DFT results

At the rVV10 level, V2MoWS8 in Pmm2, #25 (remark: without LO-TO splitting) shows a highest-frequency Γ mode without LO–TO splitting of 417 cm⁻¹.